Compound	Case	Theory	Shortest Nb–Cl bond length [angstrom]	Longest Nb–Cl bond length [angstrom]	Length of the Nb-N bond to the substrate [angstrom]	Height h above the top non-H atom of the adsorbate-free slab [angstrom]
β-Si3N4(0001) surface with 6.0 NH2 and 6.0 NH groups per nm²	Nb atom (bonded to 5 Cl, and to N of the surface) of intact adsorbed NbCl5, surface coverage 0.67 nm⁻²	r2SCAN+rVV10	2.29	2.35	2.34	2.4